Calculations on an O atom (bonded to 4 In; 3.66 Å from the defect) at an O vacancy holding two H (charge +2; as one H on metal and a hydroxyl; the missing O was bonded to 1 In and 2 Zn; nearest metals Zn at 1.7 Å, In at 2.1 Å, Zn at 2.5 Å, In at 3.4 Å and In at 3.5 Å) in amorphous indium-zinc oxide (2:1 In:Zn) with DFT (r2SCAN) (remark: such values missed their lab check; a learned potential made the glass) yield a quadrupole coupling C_Q of ¹⁷O of 2.91 MHz and a field-gradient asymmetry η of 0.55.
Calculations on an O atom (bonded to 2 In and 2 Ga; 2.45 Å from the defect) at an O vacancy holding two H (charge +2; as one H on metal and a hydroxyl; the missing O was bonded to 2 In and 2 Ga; nearest metals Ga at 1.9 Å, Ga at 2.4 Å, In at 2.5 Å, In at 3.0 Å and In at 3.4 Å) in amorphous 2:3:1 indium-gallium-zinc oxide with HSE06 on r2SCAN geometries (remark: such values missed their lab check; a learned potential made the glass) yield a quadrupole coupling C_Q of ¹⁷O of 3.69 MHz.
Calculations on an O atom (bonded to 2 In and 1 Ga; 2.75 Å from the defect) at an O vacancy with one H 2.3 Å away (charge -1; as H on metal; the missing O was bonded to 1 In, 1 Ga and 1 Zn; the metals nearest to the vacant site are Ga at 1.6 Å, In at 1.8 Å, Zn at 2.6 Å, Zn at 2.9 Å and Ga at 3.4 Å) in amorphous 2:1:1 indium-gallium-zinc oxide with LAK on r2SCAN geometries (remark: such values missed their lab check; a learned potential made the glass; metals trap two of the electrons, and in HSE06 such forms are almost never as stable as charge +1) yield a quadrupole coupling C_Q of ¹⁷O of 5.06 MHz.
With DFT (r2SCAN), we obtain for an O atom (bonded to 3 In and 1 Zn at 2.07 to 2.19 Å) in amorphous indium-zinc oxide (5:1 In:Zn) (melt-quench model no. 4, without defects) (remark: such values missed their lab check; a learned potential made the glass) a quadrupole coupling C_Q of ¹⁷O of 1.88 MHz and a field-gradient asymmetry η of 0.72.
With DFT (r2SCAN), we obtain for an O atom (bonded to 3 Ga and 1 Zn at 1.89 to 2.15 Å) in amorphous gallium-zinc oxide (1:1 Ga:Zn) (melt-quench model no. 8, without defects) (remark: such values missed their lab check; a learned potential made the glass) a quadrupole coupling C_Q of ¹⁷O of -3.03 MHz and a field-gradient asymmetry η of 0.81.
Calculations on an O atom (neighbours Zn at 1.96 Å (which has 4 O), Zn at 2.02 Å (4 O), Zn at 2.08 Å (3 O), In at 2.26 Å (6 O); 2.35 Å from the defect) at an O vacancy (charge 0; the missing O was bonded to 4 Zn; nearest metals Zn at 1.6 Å, Zn at 1.6 Å, Zn at 1.7 Å, Zn at 2.1 Å and Ga at 3.5 Å) in amorphous 5:1:6 indium-gallium-zinc oxide with DFT (r2SCAN) (remark: such values missed their lab check; a learned potential made the glass) yield a quadrupole coupling C_Q of ¹⁷O of -1.57 MHz and a field-gradient asymmetry η of 0.48.
Calculations on an O atom (bonded to 4 Zn at 1.96 to 2.19 Å) in amorphous In-Zn oxide (In:Zn = 1:5) (defect-free, quenched sample 6) with HSE06 on r2SCAN geometries (remark: such values missed their lab check; a learned potential made the glass) yield a quadrupole coupling C_Q of ¹⁷O of -2.10 MHz.
With HSE06 on r2SCAN geometries, we obtain for an O atom (bonded to 3 In and 1 Zn; 3.77 Å from the defect) at interstitial H (charge +1; as a hydroxyl; nearest metals Zn at 2.5 Å, Zn at 2.6 Å, In at 2.8 Å, In at 2.8 Å and In at 3.2 Å) in amorphous 2:1:2 indium-gallium-zinc oxide (remark: such values missed their lab check; a learned potential made the glass; includes a lasting rearrangement of the glass) a quadrupole coupling C_Q of ¹⁷O of -2.98 MHz.
With DFT (r2SCAN), we obtain for an O atom (bonded to 4 Zn; 3.27 Å from the defect) at interstitial H (charge +1; as a hydroxyl; nearest metals Zn at 2.4 Å, Zn at 2.4 Å, Zn at 2.4 Å, Ga at 2.6 Å and Zn at 2.8 Å) in amorphous gallium-zinc oxide (1:2 Ga:Zn) (remark: such values missed their lab check; a learned potential made the glass; includes a lasting rearrangement of the glass) a quadrupole coupling C_Q of ¹⁷O of -2.13 MHz and a field-gradient asymmetry η of 0.62.
Calculations on an O atom (bonded to 2 In and 1 Ga at 1.80 to 2.29 Å) in amorphous In-Ga oxide (In:Ga = 1:2) (defect-free, quenched sample 6) with DFT (r2SCAN) (remark: such values missed their lab check; a learned potential made the glass) yield a quadrupole coupling C_Q of ¹⁷O of -4.25 MHz and a field-gradient asymmetry η of 0.36.
Calculations on an O atom (bonded to 1 In, 1 Ga and 1 Zn; 2.79 Å from the defect) at an O vacancy with one H 2.5 Å away (charge -1; as H on metal; the missing O was bonded to 4 In; the metals nearest to the vacant site are In at 1.9 Å, In at 2.0 Å, In at 2.5 Å, In at 2.7 Å and Ga at 3.6 Å) in a-InGaZnO4 at a low density of 5.53 g/cm³ with LAK on r2SCAN geometries (remark: such values missed their lab check; a learned potential made the glass; metals trap two of the electrons, and in HSE06 such forms are almost never as stable as charge +1; includes a lasting rearrangement of the glass) yield a quadrupole coupling C_Q of ¹⁷O of 4.57 MHz.
With LAK on r2SCAN geometries, we obtain for an O atom (bonded to 1 In, 1 Ga and 1 Zn; 2.89 Å from the defect) at an O vacancy (charge 0; the missing O was bonded to 1 In, 1 Ga and 2 Zn; nearest metals Zn at 1.7 Å, In at 1.7 Å, Zn at 1.8 Å, Ga at 2.4 Å and Ga at 3.6 Å) in amorphous In-Ga-Zn oxide (In:Ga:Zn = 1:4:1) (remark: such values missed their lab check; a learned potential made the glass) a quadrupole coupling C_Q of ¹⁷O of 3.90 MHz.
Calculations on an O atom (bonded to 2 In and 1 Ga; 3.26 Å from the defect) at an O vacancy holding one H (charge +1; as H on metal; the missing O was bonded to 2 In and 1 Ga; nearest metals Ga at 1.7 Å, In at 2.2 Å, In at 2.3 Å, In at 3.6 Å and In at 3.7 Å) in amorphous indium-gallium oxide (1:1 In:Ga) with HSE06 on r2SCAN geometries (remark: such values missed their lab check; a learned potential made the glass) yield a quadrupole coupling C_Q of ¹⁷O of 3.84 MHz.
With HSE06 on r2SCAN geometries, we obtain for an O atom (bonded to 2 In and 1 Zn at 1.93 to 2.14 Å) in amorphous 2:1:3 indium-gallium-zinc oxide (melt-quench model no. 3, without defects) (remark: such values missed their lab check; a learned potential made the glass) a quadrupole coupling C_Q of ¹⁷O of 4.71 MHz.
With DFT (r2SCAN), we obtain for an O atom (bonded to 4 In; 3.02 Å from the defect) at an O vacancy (charge 0; the missing O was bonded to 3 In and 1 Ga; nearest metals In at 2.0 Å, In at 2.1 Å, In at 2.1 Å, Ga at 2.3 Å and Ga at 4.0 Å) in amorphous indium-gallium oxide (2:1 In:Ga) (remark: such values missed their lab check; a learned potential made the glass; it may ionize in a larger cell) a quadrupole coupling C_Q of ¹⁷O of -1.59 MHz and a field-gradient asymmetry η of 0.21.
Calculations on an O atom (bonded to 1 In and 2 Ga at 1.85 to 2.15 Å) in amorphous 1:3:2 indium-gallium-zinc oxide (melt-quench model no. 6, without defects) with HSE06 on r2SCAN geometries (remark: such values missed their lab check; a learned potential made the glass) yield a quadrupole coupling C_Q of ¹⁷O of 5.13 MHz.